1. Nb4Sr5O15 (No. 164): r²SCAN magnetic moment 0.0 μB/atom